Computed values

r²SCAN gives a Ga atom (bonded to 4 O at 1.83 to 1.88 Å) in a-InGaZnO4 model prepared by cooling at 270 K/ps (pristine, quenched model 3) (remark: such values missed their lab check; a learned potential made the glass) a ⁷¹Ga quadrupole coupling C_Q (eQV_zz/h) of 14.1 MHz and a quadrupole asymmetry parameter η of 0.38.